a free-standing (111) film of 5 cation layers cut from cubic P-43m HfO2, in-plane lattice relaxed, with areas as cut, bare, held to its symmetry / r2SCAN+rVV10 (remark: not checked against measurements; keeps its phase only while its symmetry is held; the k-mesh can miss a band edge) / electron affinity χ referenced to the bulk CBM on the side with the higher vacuum level 3.00 eV / depth of the bulk conduction band minimum below vacuum on the lower-vacuum-level side 2.41 eV
cubic GaAs (F-43m), relaxed (111)[11-2] shear, constant hydrostatic P = 8 GPa, stress and strain measured from the pressurized state / r²SCAN / true shear stress at a shear strain of 1.4% 0.54 GPa / true shear stress at a shear strain of 3.5% 1.32 GPa / true shear stress at a shear strain of 7% 2.46 GPa / true shear stress at a shear strain of 10.5% 3.43 GPa / true shear stress at a shear strain of 14% 4.20 GPa / true shear stress at a shear strain of 17.5% 4.80 GPa
aqueous cleavage of the Si-O bond of Si(OSi(OH)3)2F-OSi(OH)3 (a cluster model of SiO2) by water, associative mechanism, in pure water, 3 extra water molecules treated explicitly / PBE0-D3(BJ)/SMD//B3LYP-D4 (remark: this method missed its lab check) / G_rel of the reactant complex (RC) at 25 °C, with the infinitely separated reactants set to zero -14.0 kJ mol⁻¹ / G_rel of the 1st intermediate (adduct, T = 25 °C, referenced to separated reactants) 47.2 kJ mol⁻¹ / relative Gibbs energy of TS2 (hydrogen transfer, 25 °C, separated reactants as zero) 53.7 kJ mol⁻¹ / ΔG(separated reactants → adduct Int2) at 25 °C 51.0 kJ mol⁻¹ / G(TS3, H transfer) − G(isolated reactants) at 25 °C 56.8 kJ mol⁻¹ / Int3 adduct free energy vs. free reactants (25 °C) 53.2 kJ mol⁻¹
α-cristobalite SiO2(101) surface with 2.4 trimethylsiloxy groups/nm² and 2.4 OH/nm², etch step (*O)Si(CH3)3 + HF(g) + NH3(g) → (*O)SiF(CH3)2 + CH4(g) + NH3(g) (HF replacing CH3, with NH3 as the proton's relay), 1.63 nm² supercell / r2SCAN+rVV10 (remark: this method missed its lab check on barriers; a higher saddle may lie on the way) / intrinsic activation energy (relative to the adsorbed reactant) 2.13 eV / saddle-point energy relative to the separated reactants 0.57 eV / transition-state energy relative to the adsorbed products 3.09 eV
NiCl adsorbed on Ni-terminated δ-Ni2Si(100) (axes b < a < c) / rev-vdW-DF2 / q_ads (Bader) -0.46 e / work function shift on adsorption at 1 adsorbate per 1.05 nm² 0.08 eV / ω_max of the adsorbate (harmonic) 285 cm^-1
one Ir atom on free-standing pristine monolayer 1H-MoS2, at 6% biaxial tension / r2SCAN+rVV10 (remark: not checked against measurements) / out-of-plane migration barrier through the layer, starting at the deepest site 1.50 eV
the reaction SiH2SiH2* → 2 SiH2* on Si-terminated C54-TiSi2(111) / harmonic transition-state theory on rev-vdW-DF2 (remark: this method missed its lab check on barriers; the saddle has no imaginary mode on a rigid slab) / log10 of the forward rate coefficient in s⁻¹ at 200 °C 8.9 / log10 of the forward rate coefficient in s⁻¹ at 300 °C 9.5 / log10 of the forward rate coefficient in s⁻¹ at 400 °C 9.9 / lg(k_rev/s⁻¹) at 300 °C, site-normalised, unit coverages 8.1
interstitial F in amorphous In-Ga-Zn oxide (In:Ga:Zn = 1:4:1), charge -1, as a fluoride ion, with F bonded to Ga at 1.96 Å, Zn at 2.11 Å / r²SCAN (remark: a learned potential made the glass) / largest harmonic vibrational wavenumber with only the defect atoms free to move 378 cm^-1 / q_Bader of that F -0.80 e
bare W(110) versus methylated amorphous SiO2 (SiOCH model) with 2.8 Si-CH3 per nm² and 1.4 OH per nm², initial uptake of bis(ethylcyclopentadienyl)ruthenium after the inhibitor trimethoxy(propyl)silane (100 Pa; a full layer wherever it stays), P_prec = 10 Pa / transition-state theory on optB88-vdW//r2SCAN+rVV10 (no better than guessing on published processes) (remark: r2SCAN+rVV10 missed its lab check on sticking probabilities; first steps on ideal surfaces, not a film's selectivity; one patch of a glass that a learned potential made; the limits are for a further step that takes 1 s or no time; the slab may have a lower form; this approach missed its lab check on selectivity) / log10 uptake-rate ratio, W(110) over SiOCH, at 150 °C (lower bound) 8.5 / upper limit of log10(R_W(110)/R_SiOCH) for uptake at 150 °C 18.1
amorphous Al2O3 with 7.2 OH groups/nm², surface O atom (bonded to H and Al, and to Mg of the adsorbate; 0.2 Å below the adsorbate-free surface's top heavy atom) beside intact adsorbed MgCp2, coverage 0.90 × 10¹⁴ cm⁻² / r2SCAN ΔSCF on r2SCAN+rVV10 geometries (remark: its lab check passed, but had no case like this; one small patch, and a learned potential made the glass; the surface is metastable, as it has a lower form; partly dissociated, with a bond stretched by over 18%; a bond of the surface opens) / oxygen 1s ionisation energy referred to the adsorbate-free surface's vacuum level after calibration against a single measured line 536.82 eV / ΔBE(O 1s) vs. the substrate peak 0.79 eV / O 1s core-level shift excluding final-state screening, relative to the same line of the substrate 0.15 eV / O 1s core-level shift from the substrate line (final-state part only) 0.64 eV
gaseous P(OEt), name: ethoxophosphorus / binary-encounter-Bethe (BEB) theory on Hartree-Fock orbitals with an ωB97M-V threshold (remark: not checked against measurements) / total electron impact ionisation cross-section at 8 eV 0.000259 Å² / total electron impact ionisation cross-section at 10 eV 0.308 Å² / total electron impact ionisation cross-section at 12 eV 0.740 Å² / total electron impact ionisation cross-section at 15 eV 1.59 Å² / total electron impact ionisation cross-section at 20 eV 3.63 Å² / total electron impact ionisation cross-section at 30 eV 6.79 Å²
cubic ordered In0.75Al0.25As (P-43m), La_In defect, alloy with ordered site occupancies, growth conditions best suited to forming the defect, μ_La − μ_La(elemental) = -3.56 eV, μ_In − μ_In(elemental) = -0.63 eV / r2SCAN+rVV10 with HSE06 band edges (remark: the defect may not keep this charge in a larger cell; not checked against measurements) / E_form at the VBM (q = +2) 2.98 eV / E_form at the VBM (q = +1) 2.42 eV
gaseous MoF6, name: molybdenum hexafluoride / ωB97M-V without VV10//ωB97X-D3(BJ) (remark: not checked against measurements) / mean electronic polarisability at zero frequency 7.18 Å3
InGaZnO4 (amorphous, quench rate = 270 K/ps), O atom (of a hydroxyl; neighbours Zn at 1.98 Å (which has 4 O), Zn at 1.99 Å (5 O), In at 2.13 Å (5 O); H at 1.030 Å; 1.03 Å from the defect) at interstitial H (charge +1; as a hydroxyl; nearest metals Zn at 2.4 Å, Zn at 2.5 Å, Zn at 2.6 Å, Ga at 2.6 Å and In at 2.6 Å) / HSE06 ΔSCF on r2SCAN geometries (remark: a learned potential made the glass; without the cell's charged background, about 0.2 eV higher per unit of positive charge) / ΔBE(O 1s) relative to the O mean in the defect-free film 0.90 eV
bare Cu(111), reaction Co(CO)3(NO) → Co(CO)2(NO)* + CO*, 0.88 nm² cell / rev-vdW-DF2//r2SCAN+rVV10 (remark: r2SCAN+rVV10 missed its lab check on barriers) / E_a from the adsorbed state 0.06 eV / ΔE‡ relative to the separated reactants -0.42 eV
TaN(100) (cubic, clean, distorted), N atom (in C2H6N; bonded to 2 C, and to Ta of the surface) of reacted SiMe3(NMe2) (split into C3H9Si (on N) and C2H6N (on Ta)), coverage 0.65 × 10¹⁴ cm⁻² / PBEsol ΔSCF on r2SCAN+rVV10 geometries (remark: its lab check passed, but had no case like this; the thin slab distorts; the surface is metastable, as it has a lower form; the slab is probably too thin, so it may be 0.4 eV off; other products may be lower) / E_B(N 1s) (E_F = 0, calibrated to one experimental line) 398.21 eV / ΔBE(N 1s) vs. the substrate peak -0.43 eV